First-principles data

compound	space group	case	method	remark	result
Ga2C	P63/mmc	-	r²SCAN	-	volume per atom 14 Å³ per atom
AlLaPAs	P-4m2	lattice fixed to that of InAlPAs	HSE	-	calculated band-gap energy 0.0 eV
Al6Pt5Ru	C2/m	-	MACE-MPA-0 (machine-learned potential)	-	K0 188 GPa
CoRhBaSb2	I-4m2	-	GGA-PBEsol	-	K0 66 GPa
Ga3RuMg2	R-3m	-	r²SCAN	-	lowest q = 0 optical phonon frequency ν_opt (minus sign if imaginary) 58.98 1/cm
TiZnNi6	Cmmm	-	SOGGA	-	volume per atom 11 Å³ per atom
Al2SeSCl2	P-1	-	r2SCAN+D3(BJ)	-	lowest q = 0 optical phonon frequency ν_opt (minus sign if imaginary) 58.44 1/cm
Mo2V3	R-3m	at 12 GPa	GGA-PBEsol	-	lowest q = 0 optical phonon frequency ν_opt (minus sign if imaginary) 222.5 1/cm
CoGe2	Cmce	ε_biax = -0.75% in the (001) plane	GGA-PBEsol	without LO-TO splitting	highest optical phonon frequency at Γ 306 1/cm
ordered In0.5Ga0.5Sb0.25As0.75	Cm	-	HSE	-	volume per atom 27 Å³ per atom
CuZrGeSi	P4/nmm	-	HSEsol	-	DOS within ~0.2 eV of EF 0.316 states/eV per atom
ZnN6	P21/c	ε_biax = +1.5% in the (100) plane	r2SCAN+D3(BJ)	-	longest Zn bond length in the first coordination shell 2.034 Å
SnHgAu2TeSe3	Cm	-	AM05	-	DOS within ~0.2 eV of EF 0.112 states/eV per atom
AgYMg2	F-43m	-	HSE	-	calculated band-gap energy 0.0 eV
CdTe	-	ε_biax = +1% in the (110) plane	GGA-PBEsol	-	ΔE vs. the undeformed cell 1.406 meV/atom; average in-plane stress (tensile positive) 0.659 GPa
Cl3F	Cmc21	-	PET-MAD-S 1.6+D3(BJ) (machine-learned potential)	without LO-TO splitting	highest optical phonon frequency at Γ 608 1/cm
Sr3SiO	Imma	-	r²SCAN	-	heat of formation -1.5 eV atom⁻¹
Zn4Mg2Se4TeS	Cm	-	r²SCAN	doubtful	hole eff. mass (directional harmonic avg.) 0.524 m0
IrAuO2	P63/mmc	-	N12	-	K0 187 GPa
ordered NbAs0.125P0.875	Cmm2	ε_biax = +0.8% in the (010) plane	r²SCAN	without LO-TO splitting	highest optical phonon frequency at Γ 385 1/cm
Nb2ScYO8	P2	-	HSE	-	density ρ 5.135 g/cm³; mean nearest-neighbour (NN) spacing 1.946 Å; lattice constant a 4.962 Å; b-axis length 5.661 Å; c lattice constant 5.162 Å; conventional unit-cell parameter β 93.02 degrees
ordered Ba0.5Sr0.5SeO4	R-3	-	MACE-MPA-0+D3(BJ) (machine-learned potential)	without LO-TO splitting	highest optical phonon frequency at Γ 843 1/cm
antiperovskite La3InO	Pm-3m	-	r²SCAN	-	DOS within ~0.2 eV of EF 0.588 states/eV per atom
Zn3STe2	Imm2	-	GGA-PBEsol	-	calculated smallest direct gap 1.032 eV
Al2Rh3Fe	P4/mmm	-3% strain applied along the [100] axis	r²SCAN	-	c lattice constant 9.106 Å; density ρ 8.835 g/cm³; mean nearest-neighbour (NN) spacing 2.563 Å; shortest Fe–neighbor distance in the first coordination shell 2.597 Å; longest Fe bond length in the first coordination shell 2.597 Å; average strain perpendicular to the loading direction 0.938 %
Sn2Li2AgCsS4	Cm	-	HSE	-	heat of formation -0.8 eV atom⁻¹
Sn3IrLa	I4mm	-	r²SCAN	-	ρλ along the c-axis 21.45 10⁻¹⁶ Ω m²
LaNaS2	R-3m	-	HSE	-	heat of formation -2.0 eV atom⁻¹
Ni2Sc2Si	Immm	ε_biax = -2.25% in the (001) plane	SevenNet-l3i5 (machine-learned potential)	-	lowest q = 0 optical phonon frequency ν_opt (minus sign if imaginary) 125.7 1/cm
TaHfSi	P4/nmm	-	SCAN	-	heat of formation -0.7 eV atom⁻¹
Ni2AgAu3	P4/mmm	-	MACE-MPA-0 (machine-learned potential)	-	volume per atom 16 Å³ per atom
CdZnAgTi	P4mm	lattice fixed to that of TiAgZnIn	optB86b-vdW	-	DOS within ~0.2 eV of EF 0.766 states/eV per atom; average vF 3.844 10⁵ m/s